Simulation summary

- CsTbS2 (space group P63/mmc): DD-r2SCANH (remark: 4f levels left out) excess of the smallest direct bandgap over the fundamental bandgap at the DD-r2SCANH level 0.64 eV
- tetragonal Al2GaFe3 (space group P4/mmm): r2SCAN modulus of rigidity 79 GPa, Young's modulus (Y) 201 GPa
- CuAu-ordered In0.5Ga0.5Sb (space group P-4m2), (112) facet: r2SCAN (remark: on (112), C next to Ga, O to Ga and Sb) dissociative chemisorption energy of CO2 with fragments on neighbouring sites at the r²SCAN level 1.06 eV
- orthorhombic W2Si (space group Fddd): r2SCAN net spin moment 0.0 Bohr magnetons per atom